{"compound": "FeOsO4", "space_group": "P2_12_12", "method": "r²SCAN+U", "strength of the strongest infrared line [km/mol per formula unit]": 2184, "strength per volume of all the infrared lines [km/mol per Å³]": 166.65, "share of the strongest infrared line in the strength of all [%]": 21, "highest vibration at Γ, without the longitudinal shift [cm⁻¹]": 738}